First-principles data

The (110) surface plane of Mg₈La intermetallic (space group I4/mmm) (6.8 Å thick film) was studied in DFT-r2SCAN, where its electron work function equals 3.4 eV.
Within DFT-HSE06, the (010) surface plane of Y₆PSe₃S₂ (space group C2/m) (5.9 Å thick film) is found to have an electron work function of 2.4 eV.